{"compound": "Hf3B2C2", "space_group": "R-3m", "method": "r2SCAN", "volume [Å³/atom]": 11.4}